Calculations on Si-site Nb (Nb_Si) in 4H-SiC (4H polytype, quasi-cubic (k) Si site, charge -1, 2 unpaired electrons) with PBEsol (remark: rough, as its electronic state depends on the k-points) yield a distance from Nb to C (the 3 nearest C) of 2.05 Å and a distance from Nb to C (the 4th nearest C) of 2.21 Å.